monoclinic Rb4PdC16Cl6 (Cm) by r2SCAN+rVV10, under hydrostatic pressure → bulk modulus K under hydrostatic loading 23 GPa
cubic Cs3ScBr6 (Fm-3m) by r2SCAN+rVV10, under hydrostatic pressure → bulk modulus K under hydrostatic loading 16 GPa
rhombohedral SrZrN2 (R-3m) by r2SCAN+rVV10, under hydrostatic pressure → bulk modulus K under hydrostatic loading 166 GPa
orthorhombic CePt2Si (Cmcm) by r2SCAN, under hydrostatic pressure → bulk modulus K under hydrostatic loading 126 GPa